Relaxed structures from a DFT study of interstitial H near the interface of orthorhombic HfO2(100) on amorphous SiO2

They can include metastable forms and reference structures, such as a clean host or a free molecule. Learned potentials proposed many of the starting structures, and made any amorphous part.

A periodic cell (HHf50O174Si37, charge -1), relaxed in r2SCAN:
262
Lattice="11.2608 0 0 0.0512 11.2991 0 0 0 25.829" pbc="T T T"
O 11.137 10.235 0.025
O 6.683 1.091 0.13
O 2.874 6.018 0.124
O 4.93 7.658 0.226
O 9.25 1.891 0.266
O 0.347 6.76 0.288
O 7.241 8.854 0.294
O 4.856 4.15 0.405
O 2.428 10.914 0.361
Hf 2.396 1.837 0.941
Hf 9.071 4.103 0.921
Hf 1.094 4.955 0.934
Hf 3.535 9.291 1.056
Hf 11.244 8.572 1.156
Hf 6.793 10.706 1.241
Hf 5.869 2.792 1.331
Hf 4.606 5.879 1.271
Hf 10.41 0.616 1.421
Hf 8.202 7.367 1.379
O 8.741 10.707 1.742
O 4.217 1.597 1.785
O 10.863 3.674 1.818
O 6.552 6.177 1.846
O 1.844 8.417 1.867
O 0.934 1.085 2.443
O 7.662 3.318 2.394
O 2.01 3.387 2.427
O 5.315 10.049 2.386
O 9.891 7.897 2.524
O 3.194 5.562 2.631
O 8.858 5.578 2.552
O 4.141 7.878 2.634
O 6.455 1.016 2.712
O 10.987 10.186 2.655
O 0.71 6.104 2.926
O 5.282 3.994 3.02
O 7.483 8.596 2.999
O 3.008 10.674 3.008
O 9.753 1.619 3.103
Hf 4.585 0.511 3.592
Hf 0.255 2.839 3.596
Hf 7.026 5.096 3.619
Hf 2.407 7.297 3.595
Hf 9.229 9.655 3.692
Hf 5.629 8.553 3.945
Hf 7.908 1.808 4.001
Hf 3.412 4.057 3.997
Hf 10.259 6.275 3.996
Hf 1.249 10.835 3.962
O 3.472 1.96 4.447
O 10.286 4.215 4.499
O 5.785 6.488 4.456
O 1.234 8.742 4.482
O 8.051 11.047 4.508
O 0.493 1.285 5.005
O 7.257 3.557 5.032
O 9.521 8.072 5.027
O 5.034 10.312 5.003
O 2.726 5.803 5.093
O 1.657 3.536 5.2
O 8.421 5.805 5.182
O 3.913 8.049 5.229
O 10.661 10.337 5.236
O 6.138 1.293 5.293
O 9.107 2.015 5.746
O 4.636 4.243 5.712
O 0.159 6.503 5.711
O 6.902 8.784 5.676
O 2.44 11.04 5.706
Hf 0.06 8.598 6.244
Hf 2.282 1.795 6.257
Hf 9.054 4.072 6.269
Hf 4.541 6.322 6.256
Hf 6.81 10.852 6.259
Hf 10.31 0.628 6.591
Hf 5.82 2.867 6.643
Hf 1.347 5.111 6.64
Hf 8.073 7.395 6.572
Hf 3.626 9.638 6.593
O 10.883 3.947 7.142
O 6.383 6.195 7.089
O 1.898 8.511 7.112
O 8.626 10.776 7.141
O 4.098 1.722 7.164
O 0.82 1.127 7.571
O 9.852 7.925 7.611
O 5.382 10.198 7.628
O 7.596 3.422 7.688
O 3.133 5.638 7.668
O 8.735 5.659 7.802
O 4.251 7.938 7.829
O 10.985 10.169 7.792
O 6.486 1.15 7.934
O 1.973 3.372 7.9
O 0.752 6.229 8.332
O 7.484 8.514 8.319
O 9.725 1.727 8.408
O 5.221 3.926 8.409
O 3.054 10.766 8.36
Hf 4.712 0.64 8.933
Hf 0.171 2.872 8.922
Hf 6.906 5.193 8.886
Hf 2.487 7.399 8.858
Hf 9.172 9.701 8.852
Hf 1.206 10.782 9.128
Hf 10.155 6.395 9.158
Hf 7.886 1.913 9.325
Hf 3.398 4.021 9.335
Hf 5.665 8.665 9.274
O 1.188 8.723 9.631
O 5.653 6.565 9.662
O 10.25 4.322 9.789
O 8.197 11.202 9.911
O 3.494 1.944 9.956
O 0.611 1.218 10.08
O 2.7 5.815 10.233
O 9.544 8.136 10.2
O 5.119 10.43 10.221
O 10.643 10.344 10.326
O 7.254 3.697 10.375
O 8.358 5.95 10.36
O 3.852 8.167 10.509
O 6.135 1.448 10.591
O 1.58 3.53 10.591
O 6.947 8.91 10.941
O 4.612 4.285 11.032
O 11.238 6.534 10.996
O 9.092 2.19 11.126
O 2.224 10.806 11.099
Hf 4.42 6.381 11.426
Hf 0.107 8.635 11.412
Hf 2.147 1.553 11.493
Hf 8.991 4.258 11.466
Hf 6.685 10.922 11.639
Hf 9.95 0.41 11.659
Hf 1.212 5.256 11.845
Hf 8.189 7.528 11.817
Hf 5.875 3.04 12.1
O 6.338 6.325 12.128
O 1.797 8.198 12.267
Hf 3.31 9.475 12.303
O 10.805 3.978 12.462
O 8.424 11.029 12.538
O 0.28 1.479 12.582
O 2.985 5.806 12.817
O 9.851 8.159 12.847
O 3.457 0.984 12.912
O 8.747 5.779 12.943
O 10.957 10.282 12.898
O 5.155 10.337 13.047
O 6.061 1.252 13.102
O 1.872 3.282 13.237
O 7.457 3.776 13.187
O 4.591 7.708 13.155
Si 0.252 2.868 13.4
O 7.261 8.228 13.518
O 4.517 3.423 13.553
Si 6.075 7.18 13.554
Si 4.764 0.492 13.759
O 0.777 5.846 13.759
Si 10.291 9.258 13.991
Si 7.817 5.114 14.131
O 2.682 9.845 14.162
Si 2.253 6.126 14.319
Si 3.143 3.501 14.367
O 6.47 5.96 14.59
O 10.887 2.688 14.814
O 0.29 8.69 14.804
O 9.148 9.601 15.072
O 2.873 4.88 15.156
O 2.508 7.444 15.2
Si 1.845 8.937 15.198
O 4.705 0.623 15.381
O 2.832 2.31 15.408
O 8.733 4.963 15.435
O 0.273 0.357 15.932
Si 10.967 1.858 16.226
Si 4.035 1.781 16.352
O 9.401 7.352 16.418
O 4.995 3.081 16.535
Si 9.128 8.951 16.578
Si 9.407 5.755 16.698
O 1.731 9.608 16.687
O 9.517 1.785 16.812
O 10.862 5.128 17.017
O 0.716 2.754 17.136
Si 0.46 10.544 17.119
O 7.468 2.924 17.225
O 7.699 9.192 17.339
O 10.372 9.652 17.358
Si 6.05 3.419 17.737
O 3.547 1.334 17.844
Si 11.242 3.888 18.035
O 8.603 5.468 18.05
Si 8.664 2.295 18.232
O 6.061 4.988 18.193
O 0.622 0.129 18.469
O 8.417 0.665 18.63
O 9.992 3.215 18.767
Si 7.075 8.876 18.825
Si 7.309 5.722 18.943
O 5.498 2.568 19.005
O 7.19 7.306 19.048
O 1.01 4.419 19.155
O 5.493 9.12 19.209
Si 4.147 1.769 19.314
H 7.946 2.752 19.482
O 1.522 6.945 19.669
O 0.805 9.403 19.909
O 7.924 9.726 19.903
Si 0.375 10.941 19.981
Si 8.592 11.202 20.011
O 4.499 0.433 20.133
Si 1.358 5.464 20.295
O 3.276 2.648 20.399
O 7.512 5.203 20.455
O 10.123 11.022 20.46
Si 1.684 8.27 20.576
O 3.218 8.768 20.618
Si 4.83 8.831 20.674
O 2.779 5.131 20.971
O 1.165 0.485 21.064
O 7.877 0.713 21.235
O 5.191 4.236 21.179
Si 3.658 3.874 21.42
O 5.354 7.451 21.353
O 0.285 5.536 21.53
Si 4.7 0.19 21.725
Si 6.672 4.592 21.674
O 5.269 9.965 21.76
O 1.02 7.99 22.041
O 7.403 3.257 22.2
Si 7.257 1.661 22.333
O 5.692 1.249 22.439
O 3.314 0.324 22.503
Si 1.75 0.652 22.541
Si 0.468 6.618 22.73
O 6.501 5.684 22.875
Si 5.532 6.98 22.89
O 3.465 3.668 23.032
O 1.474 2.135 23.137
O 4.113 6.715 23.612
O 10.369 6.704 23.607
O 1.176 10.901 23.627
O 8.045 1.358 23.736
O 1.631 6.229 23.776
O 6.252 8.158 23.77
Si 2.584 2.851 24.116
Si 2.829 6.957 24.599
O 3.368 1.75 24.983
O 2.65 8.481 25.121
Si 7.883 1.914 25.213
Si 10.155 6.414 25.204
Si 5.883 8.673 25.231
Si 1.119 11.076 25.212
O 1.898 3.575 25.469
O 10.645 4.767 25.484
O 7.408 3.419 25.581
O 5.203 10.101 25.589
O 0.578 1.246 25.748
O 8.605 5.874 25.773
O 9.646 7.963 25.793

A periodic cell (HHf50O174Si37, charge -1), relaxed in r2SCAN:
262
Lattice="11.2608 0 0 0.0512 11.2991 0 0 0 25.829" pbc="T T T"
O 9.649 7.985 0.009
O 6.704 1.107 0.146
O 2.856 6.032 0.074
O 11.186 10.221 0.093
O 4.965 7.671 0.228
O 9.269 1.93 0.328
O 0.36 6.784 0.266
O 7.256 8.871 0.279
O 4.839 4.15 0.429
O 2.481 10.961 0.456
Hf 2.409 1.869 0.945
Hf 9.072 4.139 0.945
Hf 1.088 4.975 0.915
Hf 3.573 9.315 1.087
Hf 4.595 5.902 1.241
Hf 11.254 8.555 1.208
Hf 6.805 10.714 1.246
Hf 10.427 0.617 1.442
Hf 5.874 2.805 1.353
Hf 8.188 7.384 1.392
O 4.223 1.608 1.799
O 10.867 3.719 1.838
O 8.753 10.717 1.757
O 6.54 6.173 1.857
O 1.87 8.437 1.881
O 7.668 3.333 2.417
O 2.016 3.409 2.428
O 5.323 10.069 2.394
O 0.944 1.101 2.466
O 3.201 5.58 2.62
O 8.852 5.598 2.568
O 4.162 7.886 2.642
O 9.874 7.908 2.555
O 6.468 1.028 2.722
O 10.991 10.194 2.692
O 0.709 6.153 2.927
O 7.475 8.62 3.003
O 9.766 1.634 3.122
O 5.288 3.981 3.051
O 3.026 10.677 3.065
Hf 4.596 0.53 3.609
Hf 0.261 2.853 3.602
Hf 7.021 5.106 3.632
Hf 2.418 7.315 3.6
Hf 9.231 9.668 3.71
Hf 7.917 1.823 4.01
Hf 3.416 4.072 3.995
Hf 10.26 6.289 4.009
Hf 5.633 8.569 3.958
Hf 1.258 10.85 3.982
O 3.47 1.974 4.459
O 10.29 4.228 4.512
O 5.79 6.502 4.473
O 1.239 8.751 4.498
O 8.056 11.063 4.524
O 0.497 1.3 5.024
O 7.262 3.567 5.05
O 9.524 8.082 5.046
O 5.043 10.325 5.019
O 2.733 5.814 5.092
O 1.66 3.551 5.204
O 8.423 5.815 5.195
O 3.915 8.061 5.237
O 6.138 1.305 5.3
O 10.664 10.347 5.255
O 4.637 4.253 5.723
O 0.162 6.511 5.724
O 6.911 8.795 5.688
O 2.439 11.051 5.735
O 9.111 2.025 5.762
Hf 2.285 1.808 6.266
Hf 9.059 4.081 6.278
Hf 4.546 6.331 6.261
Hf 0.066 8.607 6.254
Hf 6.816 10.865 6.268
Hf 10.316 0.637 6.6
Hf 5.824 2.878 6.648
Hf 1.35 5.119 6.643
Hf 8.078 7.403 6.581
Hf 3.631 9.647 6.601
O 6.388 6.2 7.099
O 1.905 8.518 7.124
O 4.104 1.729 7.176
O 10.889 3.953 7.154
O 8.631 10.783 7.155
O 0.825 1.135 7.583
O 9.858 7.929 7.624
O 5.39 10.204 7.638
O 7.602 3.427 7.7
O 3.136 5.644 7.671
O 8.74 5.664 7.814
O 4.259 7.943 7.833
O 10.991 10.174 7.801
O 6.495 1.155 7.939
O 1.98 3.377 7.904
O 0.756 6.231 8.342
O 7.491 8.518 8.331
O 9.731 1.731 8.423
O 5.228 3.933 8.418
O 3.064 10.767 8.374
Hf 4.72 0.641 8.937
Hf 0.178 2.874 8.929
Hf 6.914 5.196 8.892
Hf 2.492 7.404 8.861
Hf 9.181 9.703 8.859
Hf 1.213 10.782 9.133
Hf 10.161 6.398 9.166
Hf 7.893 1.917 9.33
Hf 3.404 4.023 9.333
Hf 5.67 8.669 9.276
O 1.189 8.723 9.638
O 5.661 6.567 9.668
O 10.255 4.322 9.803
O 8.209 11.206 9.927
O 3.503 1.947 9.963
O 0.622 1.218 10.085
O 2.706 5.814 10.233
O 9.547 8.137 10.21
O 5.125 10.43 10.228
O 10.651 10.344 10.332
O 7.26 3.698 10.385
O 8.365 5.948 10.374
O 3.856 8.165 10.504
O 6.14 1.448 10.59
O 1.584 3.53 10.594
O 6.952 8.908 10.95
O 4.615 4.282 11.036
O 11.238 6.534 11.005
O 9.094 2.192 11.14
O 2.235 10.804 11.105
Hf 4.426 6.379 11.42
Hf 0.111 8.635 11.421
Hf 2.16 1.545 11.492
Hf 8.998 4.256 11.476
Hf 6.695 10.92 11.64
Hf 9.949 0.406 11.662
Hf 1.22 5.256 11.835
Hf 8.192 7.526 11.824
Hf 5.88 3.035 12.088
O 6.343 6.319 12.134
O 1.806 8.186 12.261
Hf 3.32 9.465 12.299
O 10.814 3.972 12.473
O 0.288 1.471 12.578
O 8.428 11.03 12.552
O 2.998 5.788 12.811
O 3.466 0.988 12.925
O 9.851 8.154 12.85
O 10.953 10.277 12.904
O 8.749 5.774 12.969
O 5.163 10.335 13.05
O 6.073 1.249 13.1
O 4.591 7.71 13.142
O 1.9 3.263 13.231
O 7.45 3.77 13.192
Si 0.281 2.861 13.387
O 7.258 8.226 13.525
O 4.539 3.414 13.565
Si 6.07 7.182 13.552
Si 4.777 0.489 13.756
O 0.789 5.824 13.756
Si 10.29 9.251 13.999
Si 7.793 5.111 14.132
O 2.688 9.833 14.15
Si 2.267 6.107 14.307
Si 3.161 3.491 14.365
O 6.45 5.962 14.593
O 10.98 2.673 14.828
O 0.298 8.667 14.789
O 9.13 9.585 15.067
O 2.884 4.868 15.155
O 2.533 7.425 15.172
Si 1.857 8.91 15.179
O 4.739 0.629 15.381
O 2.868 2.325 15.445
O 8.662 4.919 15.47
O 0.363 0.257 15.849
Si 11.074 1.74 16.165
Si 4.088 1.786 16.359
O 9.379 7.333 16.37
O 5.085 3.071 16.533
O 9.526 1.579 16.587
Si 9.121 8.932 16.578
Si 9.37 5.752 16.693
O 1.772 9.527 16.681
O 10.805 5.071 16.995
Si 0.515 10.471 17.125
O 0.627 2.697 17.191
O 10.379 9.631 17.307
O 7.495 2.939 17.426
O 7.702 9.161 17.384
Si 6.038 3.484 17.781
O 3.628 1.362 17.858
Si 8.789 2.121 17.911
Si 11.131 3.848 18.041
O 6.075 5.072 18.136
O 8.601 5.529 18.079
O 0.619 0.212 18.326
O 9.786 3.163 18.647
O 8.347 0.847 18.765
Si 6.973 8.893 18.847
Si 7.304 5.777 18.971
O 5.505 2.675 19.072
O 5.349 8.959 19.129
O 0.775 4.377 19.242
O 7.267 7.355 19.206
Si 4.169 1.806 19.347
O 1.275 6.956 19.58
O 0.866 9.56 19.597
O 7.556 9.958 19.899
Si 0.265 11.184 19.929
O 4.587 0.485 20.146
H 11.007 1.314 20.109
Si 8.603 11.186 20.05
O 10.025 10.524 20.247
Si 1.217 5.508 20.28
O 3.227 2.663 20.371
O 7.439 5.068 20.409
Si 1.481 8.364 20.394
O 3.089 8.573 20.57
Si 4.676 8.71 20.609
O 2.693 5.165 20.838
O 1.278 0.031 21.203
O 8.199 0.833 21.304
O 5.086 4.265 21.25
O 5.3 7.382 21.326
Si 3.533 3.919 21.387
O 0.233 5.579 21.579
Si 4.735 0.127 21.722
Si 6.595 4.569 21.689
O 5.1 9.856 21.687
O 0.75 8.126 21.858
O 7.308 3.225 22.21
O 5.878 1.008 22.447
Si 7.36 1.627 22.378
O 3.42 0.45 22.557
Si 1.812 0.515 22.592
Si 0.382 6.774 22.676
O 6.513 5.7 22.858
Si 5.523 6.988 22.876
O 3.253 3.722 22.983
O 1.413 2.001 23.15
O 4.129 6.715 23.637
O 10.318 6.772 23.617
O 1.608 6.488 23.684
O 6.241 8.184 23.741
O 1.346 10.779 23.746
O 8.139 1.407 23.792
Si 2.478 2.826 24.086
Si 2.829 7.029 24.584
O 3.351 1.811 24.982
Si 10.141 6.451 25.206
O 2.715 8.538 25.159
Si 5.896 8.692 25.214
Si 7.913 1.943 25.262
Si 1.181 11.05 25.291
O 1.815 3.581 25.44
O 10.626 4.803 25.487
O 7.412 3.443 25.613
O 5.225 10.121 25.595
O 0.595 1.226 25.773
O 8.59 5.905 25.782

A periodic cell (HHf50O174Si37, charge -1), relaxed in r2SCAN:
262
Lattice="11.2608 0 0 0.0512 11.2991 0 0 0 25.829" pbc="T T T"
O 9.634 8.02 0.017
O 11.156 10.262 0.027
O 6.705 1.106 0.117
O 2.856 6.041 0.189
O 4.919 7.673 0.226
O 9.265 1.931 0.284
O 0.321 6.79 0.346
O 7.224 8.863 0.269
O 4.852 4.168 0.42
O 2.445 10.948 0.366
Hf 2.409 1.869 0.926
Hf 9.069 4.144 0.931
Hf 1.075 4.973 0.931
Hf 3.536 9.318 1.077
Hf 11.249 8.614 1.183
Hf 6.802 10.718 1.23
Hf 5.877 2.812 1.339
Hf 4.615 5.901 1.285
Hf 10.423 0.64 1.42
Hf 8.197 7.406 1.403
O 8.751 10.72 1.733
O 4.227 1.609 1.773
O 10.859 3.699 1.822
O 6.555 6.199 1.863
O 1.845 8.446 1.896
O 0.95 1.109 2.437
O 7.675 3.338 2.402
O 2.019 3.418 2.417
O 5.329 10.069 2.387
O 8.863 5.606 2.558
O 4.148 7.903 2.638
O 9.901 7.919 2.554
O 6.47 1.033 2.703
O 3.244 5.586 2.679
O 10.991 10.216 2.664
O 0.731 6.108 2.947
O 5.299 3.986 3.034
O 7.486 8.63 3.001
O 3.022 10.687 3.008
O 9.765 1.633 3.106
Hf 4.602 0.526 3.587
Hf 0.268 2.856 3.594
Hf 7.035 5.108 3.629
Hf 2.417 7.311 3.607
Hf 9.24 9.674 3.703
Hf 5.633 8.569 3.949
Hf 7.919 1.824 4
Hf 3.423 4.067 4.009
Hf 10.272 6.29 4.003
Hf 1.264 10.851 3.962
O 3.475 1.964 4.443
O 10.294 4.225 4.5
O 5.795 6.503 4.463
O 1.238 8.757 4.491
O 8.058 11.064 4.512
O 0.503 1.297 4.999
O 7.267 3.567 5.039
O 9.524 8.088 5.041
O 5.039 10.326 5.005
O 2.729 5.814 5.113
O 1.666 3.544 5.199
O 8.432 5.815 5.184
O 3.917 8.059 5.226
O 10.668 10.35 5.238
O 6.142 1.303 5.285
O 9.114 2.023 5.748
O 4.646 4.249 5.715
O 0.162 6.513 5.72
O 6.908 8.794 5.68
O 2.447 11.046 5.706
Hf 0.066 8.608 6.248
Hf 2.29 1.8 6.255
Hf 9.064 4.08 6.27
Hf 4.549 6.332 6.259
Hf 6.819 10.863 6.259
Hf 10.314 0.635 6.589
Hf 5.831 2.872 6.642
Hf 1.354 5.116 6.642
Hf 8.081 7.403 6.575
Hf 3.634 9.645 6.592
O 10.891 3.947 7.144
O 6.396 6.193 7.085
O 1.907 8.519 7.114
O 8.632 10.778 7.146
O 4.108 1.723 7.165
O 0.826 1.127 7.558
O 9.863 7.924 7.619
O 5.394 10.2 7.632
O 7.608 3.421 7.688
O 3.145 5.635 7.672
O 8.746 5.66 7.804
O 4.262 7.938 7.814
O 10.987 10.171 7.79
O 6.5 1.148 7.927
O 1.982 3.37 7.896
O 0.759 6.223 8.333
O 7.495 8.514 8.319
O 9.735 1.726 8.411
O 5.233 3.924 8.406
O 3.065 10.768 8.354
Hf 4.725 0.637 8.931
Hf 0.18 2.87 8.92
Hf 6.919 5.191 8.883
Hf 2.495 7.398 8.852
Hf 9.186 9.694 8.854
Hf 1.216 10.774 9.12
Hf 10.165 6.391 9.164
Hf 7.898 1.91 9.323
Hf 3.407 4.019 9.324
Hf 5.673 8.662 9.266
O 5.658 6.562 9.643
O 1.186 8.713 9.621
O 10.26 4.313 9.803
O 8.219 11.198 9.926
O 3.511 1.943 9.957
O 0.636 1.215 10.056
O 2.701 5.807 10.224
O 9.554 8.132 10.205
O 5.109 10.421 10.23
O 10.658 10.338 10.331
O 7.264 3.688 10.366
O 8.369 5.941 10.363
O 3.854 8.16 10.473
O 6.142 1.435 10.57
O 1.589 3.519 10.589
O 6.957 8.904 10.931
O 4.622 4.286 11.019
O 11.252 6.526 10.998
O 9.088 2.174 11.139
O 2.225 10.796 11.076
Hf 4.422 6.378 11.401
Hf 0.127 8.628 11.416
Hf 2.156 1.537 11.479
Hf 8.99 4.245 11.476
Hf 6.698 10.909 11.631
Hf 9.934 0.381 11.667
Hf 1.216 5.236 11.836
Hf 8.203 7.521 11.818
Hf 5.866 3.021 12.069
O 6.343 6.342 12.098
O 1.831 8.198 12.244
Hf 3.346 9.481 12.265
O 0.282 1.45 12.546
O 10.801 3.954 12.486
O 8.421 11.001 12.562
O 3.01 5.761 12.797
O 9.88 8.116 12.85
O 3.466 0.933 12.898
O 10.946 10.255 12.919
O 8.728 5.765 12.95
O 5.191 10.32 13.049
O 6.076 1.239 13.077
O 4.588 7.724 13.1
O 1.874 3.232 13.233
O 7.419 3.774 13.162
Si 0.255 2.823 13.39
O 4.503 3.359 13.535
Si 6.064 7.196 13.521
O 7.265 8.226 13.511
Si 4.787 0.478 13.744
O 0.805 5.822 13.748
Si 10.333 9.192 14.011
Si 7.758 5.114 14.116
O 2.738 9.825 14.132
Si 2.289 6.073 14.296
Si 3.138 3.446 14.361
O 6.4 5.961 14.55
O 10.931 2.566 14.809
O 0.372 8.634 14.768
O 2.883 4.828 15.144
O 2.603 7.393 15.144
Si 1.929 8.874 15.144
O 9.217 9.452 15.142
O 4.759 0.645 15.367
O 2.83 2.269 15.428
O 8.598 4.925 15.446
O 0.305 0.203 15.946
Si 10.985 1.707 16.192
Si 4.073 1.783 16.343
O 9.627 7.173 16.414
O 4.978 3.138 16.495
O 9.429 1.495 16.581
Si 9.278 8.745 16.628
Si 9.453 5.557 16.709
O 1.856 9.488 16.651
O 10.663 4.57 16.941
Si 0.592 10.393 17.123
O 7.426 3.041 17.221
O 0.583 2.482 17.274
O 7.846 8.974 17.421
O 10.497 9.514 17.4
Si 5.993 3.575 17.686
Si 8.617 2.138 17.819
O 3.687 1.327 17.854
O 6.057 5.15 18.083
O 8.603 5.555 18.075
Si 11.154 3.565 18.378
O 0.96 11.189 18.483
O 7.902 0.91 18.616
O 9.599 3 18.737
Si 7.119 8.851 18.893
O 5.521 2.762 19.005
O 0.377 5.021 19.04
Si 7.312 5.768 18.954
O 5.508 9.099 19.186
Si 4.253 1.818 19.316
O 7.248 7.321 19.347
H 0.548 2.82 19.519
O 1.574 7.138 19.796
Si 8.399 0.097 19.911
O 7.883 9.883 19.879
O 9.988 0.088 19.96
Si 0.32 11.008 19.952
O 4.756 0.535 20.14
Si 1.124 5.652 20.262
O 0.482 9.45 20.286
O 3.298 2.594 20.384
O 7.422 4.998 20.363
O 3.126 9.088 20.518
Si 4.737 8.907 20.621
Si 1.646 8.443 20.716
O 2.483 4.981 20.807
O 0.998 0.56 21.1
O 5.003 4.413 21.138
O 7.904 0.87 21.229
O 5.085 7.49 21.337
Si 3.502 3.899 21.354
Si 6.514 4.624 21.629
O 0.165 5.769 21.581
Si 4.722 0.213 21.732
O 5.247 9.977 21.739
O 7.17 3.291 22.245
O 1.236 8.066 22.251
O 3.271 0.397 22.362
Si 7.22 1.699 22.394
Si 1.704 0.697 22.519
O 5.715 1.151 22.59
O 6.449 5.79 22.763
Si 0.488 6.731 22.827
Si 5.418 7.034 22.855
O 3.369 3.718 22.979
O 1.419 2.161 23.148
O 1.218 10.921 23.63
O 8.108 1.447 23.738
O 4.061 6.693 23.653
O 10.377 6.86 23.678
O 6.157 8.208 23.728
O 1.588 6.185 23.877
Si 2.54 2.89 24.096
Si 2.795 6.961 24.652
O 3.351 1.791 24.946
Si 7.904 1.953 25.229
Si 10.141 6.475 25.243
O 2.621 8.491 25.156
Si 5.856 8.693 25.218
Si 1.14 11.1 25.213
O 1.881 3.604 25.464
O 10.627 4.813 25.482
O 7.409 3.451 25.598
O 5.187 10.123 25.595
O 0.588 1.269 25.746
O 8.594 5.923 25.786
